Computed values

crystal, space group, system, method, remark, result
N8Si6Sr, "Imm2, no. 44", temp. 600 K, r2SCAN meta-GGA, -, phonon thermal conductivity along the a axis 6.5 W m⁻¹ K⁻¹; κ_lat (b axis) 6.3 W m⁻¹ K⁻¹; lattice thermal conductivity along the c axis 9.1 W m⁻¹ K⁻¹
O2STm2, "P-3m1, no. 164", -, r2SCAN meta-GGA, -, wavenumber of the highest-lying longitudinal polar phonon 570 1/cm
CuMg2, "Fddd, no. 70", -, r2SCAN meta-GGA, -, temperature coefficient of resistivity at 300 K 0.37 % per K; resistivity ρ at T = 77 K 0.91 micro-ohm cm; 8 nm wire resistivity at 300 K along the best of three axes 18 micro-ohm cm; 300 K current-weighted mean free path of conduction electrons 23 nm; Drude momentum relaxation time at 300 K 23 fs; electronic contribution to the thermal conductivity at 300 K (Wiedemann–Franz law) 110 W m⁻¹ K⁻¹
C40 TaSi2, P6422, -, r2SCAN meta-GGA, -, average on-site IFC (Ta) 294 N/m; average on-site IFC (Si) 169 N/m
Co2HfSi2, "I4/mmm, no. 139", "2p core orbital of cobalt, reference: CoTe2, in space group 164", r2SCAN meta-GGA, -, binding energy below the Fermi energy 778.46 eV; shift in binding energy 0.40 eV; initial-state core-level shift 0.54 eV; final-state relaxation component of ΔBE -0.15 eV
F6GaIn, "P-31c, no. 163", -, HSE06 hybrid DFT, -, high-frequency dielectric constant ε∞ 2.21; refr. index 1.49; linear birefringence 0.017; below-gap reflectance 0.038; electronic polarizability 6.90 Å³ per formula unit
CaO6PtTe, "P312, no. 149", -, r2SCAN meta-GGA, signs depend on the cell's orientation, SHG coefficient d22 2.07 pm/V
ScAlWO6, P-31c, electrons, r2SCAN + SOC, -, S at carrier concentration 1e+18 cm⁻³ and T = 300 K -611 μV/K; S at carrier concentration 1e+19 cm⁻³ and T = 300 K -415 μV/K; S at carrier concentration 1e+20 cm⁻³ and T = 300 K -237 μV/K; S at carrier concentration 1e+21 cm⁻³ and T = 300 K -92 μV/K
BaPtSi, "P2_13, no. 198", p-type conduction, HSE06 + SOC, -, S at carrier concentration 1e+18 cm⁻³ and T = 900 K 16 μV/K; S at carrier concentration 1e+19 cm⁻³ and T = 900 K 16 μV/K; S at carrier concentration 1e+20 cm⁻³ and T = 900 K 17 μV/K; S at carrier concentration 1e+21 cm⁻³ and T = 900 K 19 μV/K
GeInTe3, "P-31m, no. 162", -, r2SCAN meta-GGA, -, directionally averaged high-frequency permittivity 11.80; orientationally averaged static dielectric constant ε(0) 18.1; average polar optical phonon (POP) energy 16 meV; average phonon energy ⟨ħω⟩ 14 meV
Lu6O12W, "R-3, no. 148", temp. 300 K, r2SCAN meta-GGA, -, median MFP of heat-carrying phonons 52 nm; median group velocity of heat-carrying phonons 2.5 km s⁻¹; median lifetime of heat-carrying phonons 15 ps
InMnSe3Y, "P2_1/m, no. 11", temp. 300 K, r2SCAN+rVV10, -, κL 0.67 W m⁻¹ K⁻¹; lattice thermal conductivity without isotope scattering 0.67 W m⁻¹ K⁻¹; lattice thermal conductivity at a grain size of 100 nm 0.56 W m⁻¹ K⁻¹; thermal diffusivity α (lattice only) 0.46 mm²/s; isochoric volumetric heat capacity 1.45 MJ/(m³ K); heat-capacity-weighted anharmonic linewidth (% of frequency) 4.7